Compound; System; Theory; Remark; Result
clean (111) surface of copper; "reaction [C6H13S]* + Ru(tmm)(CO)3 → [C6H13S]Ru(tmm)(CO)2* + CO (Ru(tmm)(CO)3 = tricarbonyl(trimethylenemethane)ruthenium) at a full inhibitor layer of hexanethiol (bound by HexSH → C6H13S* + ½ H2; 6.1 per nm²), 10 Pa gas pressure, 1.48 nm² cell"; transition-state theory on optB88-vdW//r2SCAN+rVV10; "not checked against measurements; a structure isn't fully relaxed; from a constrained structure, not a true saddle; its electronic state is in doubt; with estimated vibrations"; log10 of the rate constant from the adsorbed state in s⁻¹ at 250 °C -80.5
clean TiN (100) facet; "reaction [C6H6N]* + Cu(dmap)2 → dmap* + [C6H6N]Cu(dmap) (Cu(dmap)2 = bis(1-dimethylamino-2-propoxo)copper) at a full inhibitor layer of aniline (bound by aniline → C6H6N* + ½ H2; 4.5 per nm²), 10 Pa gas pressure, 1.78 nm² cell"; transition-state theory on r2SCAN+rVV10; "not checked against measurements; from a constrained structure, not a true saddle; its electronic state is in doubt; with estimated vibrations"; log10 of the rate constant from the adsorbed state in s⁻¹ at 250 °C -38.3
amorphous HfO2 with 6.7 OH per nm²; "reaction O-[C3H9Si]* + InCp → O-In* + [C3H9Si]C5H5 (InCp = (cyclopentadienyl)indium) at a full inhibitor layer of (dimethylamino)trimethylsilane (bound by SiMe3(NMe2) + H* → SiC3H9* + C2H7N; 2.5 per nm²), less one molecule per cell,, 1.19 nm² cell, gas at 10 Pa"; transition-state theory on ωB97M-V//r2SCAN+rVV10; "not checked against measurements; one patch of a glass that a learned potential made; with estimated vibrations"; log10 of the rate constant from the adsorbed state in s⁻¹ at 250 °C -13.5
(2×2)-O/Ru(0001) with 1/4 ML of O at hcp sites; reaction HfCp(NMe2)3 → Hf(C5H5)(NMe2)2* + NMe2* (HfCp(NMe2)3 = (cyclopentadienyl)tris(dimethylamido)hafnium), 10 Pa gas pressure, 1.01 nm² cell; transition-state theory on rev-vdW-DF2//r2SCAN+rVV10; "this method missed its lab check on sticking probabilities; crowded by its periodic images; the adsorbed molecule has a nearly broken bond"; log10 of the rate constant from the adsorbed state in s⁻¹ at 250 °C 9.8
bare W(110); "reaction [C4H9S]* + Mo(MeCp)(CO)2(NO) → MeCp* + [C4H9S]Mo(CO)2(NO) (Mo(MeCp)(CO)2(NO) = dicarbonyl(methylcyclopentadienyl)(nitrosyl)molybdenum) at a full inhibitor layer of butanethiol (bound by BuSH → C4H9S* + ½ H2; 6.1 per nm²), 1.48 nm² cell, gas at 10 Pa"; transition-state theory on rev-vdW-DF2//r2SCAN+rVV10; "not checked against measurements; a structure isn't fully relaxed; an inhibitor lifts off the surface, over an unknown barrier; from a constrained structure, not a true saddle; includes a rearrangement of the surface; other bonds change too; the top may be a constrained point on the way into the layer; with estimated vibrations"; log10 of the rate constant from the adsorbed state in s⁻¹ at 250 °C -39.6
non-crystalline SiO₂ with 4.1 surface OH groups per square nanometer; "reaction O-H* + CoCp(CO)2 → O-Co(CO)2* + CpH (CoCp(CO)2 = dicarbonyl(cyclopentadienyl)cobalt) at a full inhibitor layer of bis(dimethylamino)dimethylsilane (bound by SiMe2(NMe2)2 + H* → SiC4H12N* + C2H7N; 2.1 per nm²), 10 Pa gas pressure, 1.45 nm² cell"; transition-state theory on HSE06-D3(BJ)//r2SCAN+rVV10; "not checked against measurements; one patch of a glass that a learned potential made; the slab has a lower form; with estimated vibrations"; log10 of the rate constant from the adsorbed state in s⁻¹ at 250 °C -10.3
amorphous Si₃N₄ with 4.3 NH₂ and 4.3 NH per 100 Å² of surface; "reaction [C7H5O2]* + MoO2Cl2 → Cl* + [C7H5O2]MoO2Cl at a full inhibitor layer of benzoic acid (bound by PhCOOH + NH2* → C7H5O2* + NH3; 4.3 per nm²), less one molecule per cell,, 10 Pa gas pressure, 1.16 nm² cell"; transition-state theory on optB88-vdW//r2SCAN+rVV10; "not checked against measurements; an unconfirmed saddle; its edge-sharing tetrahedra may be unusually reactive; one patch of a glass that a learned potential made; the slab has a lower form; with estimated vibrations"; log10 of the rate constant from the adsorbed state in s⁻¹ at 400 °C -2.4